DFT results

formula  symmetry  system  functional  remark  m_e* [m0]  experiment
CdAlGaS4  I-4  -3% biaxial strain in the (110) plane  rev-vdW-DF2  -  0.24  -
In2GeSiO7  Cm  +1.5% biaxial strain in the (001) plane  GGA-PBE  -  0.28  -
bismuth telluride  R-3m  -  revPBE+D3(BJ)  doubtful: the gap is so narrow that the bands may be inverted  0.08  electron mass 0.58 m_e (tetradymite, density-of-states)
hexagonal perovskite cesium magnesium chloride  -  +1.5% uniaxial strain along [0001], other dimensions held  GGA-PBE  -  0.39  -
KLaTi2O6  P4/mmm  +3% biaxial strain in the (100) plane  LDA  doubtful  0.59  -
Al5YN6  P4/mmm  -  LDA  -  0.12  -
Cu2ScGaO4  Imm2  -  r²SCAN  -  0.60  -
GaAlSb2  Pm  -1.6% uniaxial strain along [010]  GGA-PBEsol  -  0.04  -
PbZnSSe  P3m1  -  LDA  -  0.35  -
In8GeSiO16  P-1  at 6 GPa  GGA-PBEsol  -  0.21  -
WMo3S8  P-6m2  -0.75% uniaxial strain along [11-20]  r²SCAN  doubtful  0.57  -
NaAgCl2  P3m1  -  vdW-DF2  -  0.43  -
GeSi2N4  Pm  -0.8% biaxial strain in the (100) plane  GFN1-xTB (tight binding)  doubtful  1.26  -
Mg3GeO4  Cmmm  -  PBE+D3(BJ)  -  0.57  -
Au8O3S  P-42m  -1.6% biaxial strain in the (001) plane  GGA-PBEsol  -  0.59  -
Na3In2CoO6  C2/m  -  GGA-PBEsol  doubtful  4.03  -
Ga2Al3P2As3  R3m  +2% uniaxial strain along [1-100]  LDA  -  0.12  -
MgZnCl4  P2/m  -  PBE+D3(BJ)  -  0.44  -
MgSiP2O8  Amm2  -  r²SCAN  -  0.49  -
Cs4PtPdF12  R-3m  -  GGA-PBE  -  6.75  -
GeSi3O8  Cmmm  -  rev-vdW-DF2  -  0.41  -
Na2BiNbO6  R3  on the lattice of Na2TaNbO6  vdW-DF-C09  -  0.64  -
cubic double perovskite Rb2AgSbBr6  -  on the lattice of K2AgSbBr6  LAK  -  0.29  -
Ba2ScTaO6  Amm2  -  GGA-PBE  -  0.76  -